When tetragonal Na$_{2}$ZnSnS$_{4}$ is calculated with r2SCAN meta-GGA, the density-of-states mass of the electrons is 0.36 mₑ, the electron mass in the lightest direction is 0.37 mₑ, the electron mass in the heaviest direction is 0.38 mₑ, the electrons' distance to the next band at their edge is 1.59 eV, the density-of-states mass of the holes is 0.95 mₑ and the hole mass in the lightest direction is 0.59 mₑ.